Calculated properties

Formula	System	Method	Remark	Result
a free-standing (011) film of 8 cation layers cut from polar orthorhombic (Pca21) HfO2	polar axis c, with 3 NH3 taken up on each face per 37 Å² cell	r2SCAN+rVV10	not checked against measurements	change from the bulk in the spacing between cation layers 1 and 2 (counted from the polarization's positive face) -15.1 %; change from the bulk in the spacing between cation layers 2 and 3 (counted from the polarization's positive face) 8.4 %; change from the bulk in the spacing between cation layers 3 and 4 (counted from the polarization's positive face) -1.9 %; change from the bulk in the spacing between cation layers 4 and 5 (counted from the polarization's positive face) 3.4 %; change from the bulk in the spacing between cation layers 5 and 6 (counted from the polarization's positive face) -1.7 %; change from the bulk in the spacing between cation layers 6 and 7 (counted from the polarization's positive face) 2.9 %
a free-standing (110) film of 8 cation layers cut from cubic (fluorite, Fm-3m) CeO2	with 4 HF taken up on each face per 42 Å² cell	r2SCAN+rVV10	not checked against measurements	change from the bulk in the spacing between cation layers 1 and 2 (counted from the surface, mean of both faces) 2.0 %; change from the bulk in the spacing between cation layers 2 and 3 (counted from the surface, mean of both faces) -1.2 %; change from the bulk in the spacing between cation layers 3 and 4 (counted from the surface, mean of both faces) 0.7 %; change from the bulk in the spacing between cation layers 4 and 5 (counted from the surface, mean of both faces) -0.5 %
slab model of the orthorhombic Pca21 ZrO₂ (111) surface (free-standing, 5 cation layers)	polar axis c, bare	r2SCAN+rVV10	this method missed its lab check	change from the bulk in the spacing between cation layers 1 and 2 (counted from the polarization's positive face) -0.6 %; change from the bulk in the spacing between cation layers 2 and 3 (counted from the polarization's positive face) 0.8 %; change from the bulk in the spacing between cation layers 3 and 4 (counted from the polarization's positive face) 0.6 %; change from the bulk in the spacing between cation layers 4 and 5 (counted from the polarization's positive face) 0.0 %
slab model of the orthorhombic Pca21 Hf₀.₅Zr₀.₅O₂ (001) surface (free-standing, 6 cation layers)	polar axis c, Hf and Zr in alternate planes, at -3% biaxial strain, with 1 × (OH⁻ added on the positive face and H⁺ added on the negative face) per 25 Å² cell	r2SCAN+rVV10	not checked against measurements	change from the bulk in the spacing between cation layers 1 and 2 (counted from the polarization's positive face) -2.9 %; change from the bulk in the spacing between cation layers 2 and 3 (counted from the polarization's positive face) -0.2 %; change from the bulk in the spacing between cation layers 3 and 4 (counted from the polarization's positive face) -0.2 %; change from the bulk in the spacing between cation layers 4 and 5 (counted from the polarization's positive face) 0.4 %; change from the bulk in the spacing between cation layers 5 and 6 (counted from the polarization's positive face) -0.5 %
isolated MgO(110) slab of 9 cation planes built from the B1 (Fm-3m) phase	bare	r2SCAN+rVV10	this method missed its lab check	change from the bulk in the spacing between cation layers 1 and 2 (counted from the surface, mean of both faces) -13.3 %; change from the bulk in the spacing between cation layers 2 and 3 (counted from the surface, mean of both faces) 6.4 %; change from the bulk in the spacing between cation layers 3 and 4 (counted from the surface, mean of both faces) -2.2 %; change from the bulk in the spacing between cation layers 4 and 5 (counted from the surface, mean of both faces) 0.6 %
free-standing wurtzite (P6_3mc) ZnO(101̄0) slab with 6 cation layers	in-plane lattice relaxed, with areas as cut, bare	r2SCAN+rVV10	this method missed its lab check	change from the bulk in the spacing between cation layers 1 and 2 (counted from the surface, mean of both faces) -4.7 %; change from the bulk in the spacing between cation layers 2 and 3 (counted from the surface, mean of both faces) -1.8 %; change from the bulk in the spacing between cation layers 3 and 4 (counted from the surface, mean of both faces) -1.4 %
a free-standing (001) film of 9 cation layers cut from rutile (P42/mnm) GeO2	bare	r2SCAN+rVV10	this method missed its lab check	change from the bulk in the spacing between cation layers 1 and 2 (counted from the surface, mean of both faces) -25.7 %; change from the bulk in the spacing between cation layers 2 and 3 (counted from the surface, mean of both faces) 16.1 %; change from the bulk in the spacing between cation layers 3 and 4 (counted from the surface, mean of both faces) -6.6 %; change from the bulk in the spacing between cation layers 4 and 5 (counted from the surface, mean of both faces) 2.2 %